a-Al$_{2}$O$_{3}$/β-Ga$_{2}$O$_{3}$(-201), O vacancy with added 2 H (charge +4; 2.5 Å into the β-Ga2O3 from the interface; nearest its centre are O at 1.6 Å, Ga at 1.8 Å and O at 1.9 Å) in a stack by PBEsol on HSE06 geometries (remark: atoms' shifts narrowly missed their lab check; one small model of the interface; the glass has partly ordered; includes a wider rearrangement of the stack; atoms move off their sites; the passivant doesn't stay bonded at the defect) -> initial-state shift in the 2p binding energy of one gallium atom caused by the defect centered 3.4 Å away 0.82 eV, change in O 1s binding energy on introducing the defect (initial-state model, single atom, lower in value of 2 kinds of site 3.9 Å from the defect centre) 0.78 eV, initial-state O 1s core-electron binding energy shift (ΔCEBE) induced by the defect on one atom lying 3.9 Å from its centre, the higher in value of 2 classes at that radius 2.23 eV, initial-state shift in the 2p binding energy of one gallium atom caused by the defect centered 4.2 Å away 0.91 eV, initial-state shift in the 2p binding energy of one gallium atom caused by the defect centered 4.3 Å away 1.08 eV, initial-state shift in the 1s binding energy of one oxygen atom caused by the defect centered 4.4 Å away 0.95 eV
Al$_{2}$O$_{3}$/Al$_{0.25}$Ga$_{0.75}$N(0001) interface, N dangling bond (backed by three Ga) with O in place of the N (charge 0; 1.2 Å into the Al0.25Ga0.75N from the interface at the N face (000-1) of Al0.25Ga0.75N; nearest its centre are O at 0.0 Å, Ga at 1.9 Å and Ga at 1.9 Å) in a stack by PBEsol on HSE06 geometries (remark: atoms' shifts narrowly missed their lab check; one small model of the interface; the glass has partly ordered) -> defect-induced Ga 2p BE shift without final-state effects (mean of 3 atoms 1.9 Å from the defect center) 0.06 eV, initial-state shift in the 2p binding energy of one gallium atom caused by the defect centered 3.0 Å away -0.01 eV, defect-induced N 1s BE shift without final-state effects (mean of 3 atoms 3.0 Å from the defect center) -0.02 eV, defect-induced N 1s BE shift without final-state effects (mean of 6 atoms 3.2 Å from the defect center) 0.09 eV, initial-state shift in the 1s binding energy of one oxygen atom caused by the defect centered 3.5 Å away -0.10 eV, defect-induced O 1s BE shift without final-state effects (mean of 2 atoms 3.6 Å from the defect center) -0.09 eV